Simulation summary

DFT-r2SCAN gives rhombohedral Na$_4$TlCe$_3$S$_8$ (space group R-3m, no. 166) a J$_s$ of 0.022 T and a DOS spin polarization at E$_F$ of 26 %.
r²SCAN+U predicts that monoclinic InNpCl$_5$ (space group C2/c, no. 15) has a J$_s$ of 0.14 T.
r²SCAN+U gives K2NaPuF8 (space group I4/mmm) a J$_s$ of 0.19 T.
r²SCAN+U predicts that rhombohedral Fr$_2$KMo$_3$F$_{12}$ (space group R-3m, no. 166) has a J$_s$ of 0.10 T.
DFT-r2SCAN predicts that cubic TaFeRu$_2$ (space group Fm-3m, no. 225) has a J$_s$ of 0.95 T and a DOS spin polarization at E$_F$ of -18 %.
r²SCAN+U predicts that rhombohedral Rb$_3$Y$_3$NpO$_8$ (space group R-3m, no. 166) has a J$_s$ of 0.13 T.
DFT-r2SCAN predicts that tetragonal Ce$_2$CrRhP$_2$O$_2$ (space group P-4m2, no. 115) has a J$_s$ of 0.17 T and a DOS spin polarization at E$_F$ of -46 %.
r²SCAN+U predicts that monoclinic Na$_2$Mn(CO$_3$)(PO$_4$) (space group P2$_1$/m, no. 11) has a J$_s$ of 0.31 T.
DFT-r2SCAN predicts that Ni7SnP2 (space group I4/mmm) has a J$_s$ of 0.026 T and a DOS spin polarization at E$_F$ of -1 %.
DFT-r2SCAN predicts that cubic Ti$_4$Fe$_7$Ge$_6$ (space group Im-3m, no. 229) has a J$_s$ of 0.35 T and a DOS spin polarization at E$_F$ of -3 %.
DFT-r2SCAN predicts that orthorhombic Ba$_{12}$Zn$_5$In (space group Immm, no. 71) has a J$_s$ of 0.023 T and a DOS spin polarization at E$_F$ of 21 %.
r²SCAN+U gives rhombohedral LiCr$_2$VO$_6$ (space group R3, no. 146) a J$_s$ of 0.73 T.
DFT-r2SCAN predicts that tetragonal BaSr$_2$In$_2$ (space group P4/mbm, no. 127) has a J$_s$ of 0.040 T and a DOS spin polarization at E$_F$ of -4 %.
DFT-r2SCAN predicts that orthorhombic Ba$_2$Sr$_6$Ca$_3$ (space group Immm, no. 71) has a J$_s$ of 0.006 T and a DOS spin polarization at E$_F$ of 4 %.
r²SCAN+rVV10 gives rhombohedral Ba$_3$Te$_2$ (space group R-3m, no. 166) a J$_s$ of 0.002 T and a DOS spin polarization at E$_F$ of 6 %.
DFT-r2SCAN gives orthorhombic Sc$_3$CoSi$_2$ (space group Pnma, no. 62) a J$_s$ of 0.019 T and a DOS spin polarization at E$_F$ of -16 %.